DFT results

CoIr3Sb4Te4 (space group R3) (+2.4% biaxial strain in the (0001) plane, other dimensions held) was studied in DFT-LDA, where its calculated smallest direct gap equals 0.835 eV. hexagonal diamond Si (space group P63/mmc) (+2% biaxial strain in the (11-20) plane) was studied in CAM-B3LYP, where its calculated smallest direct gap equals 4.386 eV, its energy relative to the unstrained cell equals 11.38 meV/atom and its mean in-plane stress, positive in tension equals 4.569 GPa. Experiment gives unstrained Si (Fd-3m) a smallest direct gap of 3.4 eV (298 K, at Γ). cubic SiF$_4$ (silicon tetrafluoride) (space group I$\bar{4}$3m) (at 6 GPa) was studied in HSE06+D3, where its calculated smallest direct gap equals 11.23 eV. BaGeAs2O8 (space group C2/m) was studied in GW (G0W0@HSE06), where its calculated smallest direct gap equals 6.560 eV.